DFT results

fluorite-type O<sub>2</sub>Si / rigid-ion Morse (force field) / ΔE vs. anatase: 935.5 meV per atom
fluorite O<sub>2</sub>Ti [Fm-3m] / GFN1-xTB (tight binding) / ΔE vs. anatase: 298.4 meV per atom
ceria (CeO2) [Fm-3m] / LDA / ΔE vs. anatase: -259.2 meV per atom
cubic HfO2 [Fm-3m] / SevenNet-0+D3(BJ) (machine-learned potential) / ΔE vs. anatase: 18.77 meV per atom